Calculated properties

| compound | case | method | remark | d(O–H) [Å] | d(O–Hf) [Å] | r(O_surf–In_ads) [Å] |
|---|---|---|---|---|---|---|
| HfO2 (amorphous, 6.7 surface OH per nm²) | surface O atom (bonded to H and Hf, and to In of the adsorbate; 2.1 Å below the adsorbate-free surface's top heavy atom; one of 2 alike) beside intact adsorbed InCl3, adsorbed at an areal density of 0.84/nm² | r²SCAN+rVV10 | one small patch, and a learned potential made the glass | 0.97 | 2.21 | 2.11 |